First-principles data

We ran DD-PBE0 on HSE06 geometries on Sr on Zr's site in monoclinic ZrO2 (space group P21/c) (charge -1, spin 1/2, about C1 symmetry, nucleus: Zr with 7 O at 2.05 to 2.26 Å, 6.83 Å from the atom with the most spin) (remark: this charge is never the stable one; the isotropic part lacks core polarization) and found that its axial ⁹¹Zr hyperfine coupling b (A∥ = a + 2b) is -0.26 MHz.
We ran r2SCAN on HSE06 geometries on the Mg–Ti complex (Mg_Hf–Ti_Hf) in ZrHfO₄ (space group Pc) (polar orthorhombic phase, Hf and Zr in alternate (001) planes, charge -1, spin 1/2, about C1 symmetry, nucleus: Zr with 7 O at 2.03 to 2.29 Å, 2.29 Å from the atom with the most spin) (remark: this charge is never the stable one; the isotropic part lacks core polarization; in a test radical the isotropic part was over 25% off the all-electron value) and found that its axial ⁹¹Zr hyperfine coupling b (A∥ = a + 2b) is -0.20 MHz.
When the F–La complex (F_O–La_Zr) in ZrSiO₄ (space group I4₁/amd) (charge -1, spin 1/2, about Cs symmetry, nucleus: Zr with 7 O at 2.14 to 2.35 Å and 1 F at 2.38 Å, with the most spin) is calculated with DD-PBE0 on HSE06 geometries (remark: hardly checked against measurements for such a metal; this charge is never the stable one; the orbital term is left out, and may be large; the isotropic part lacks core polarization), the axial ⁹¹Zr hyperfine coupling b (A∥ = a + 2b) is 27.4 MHz.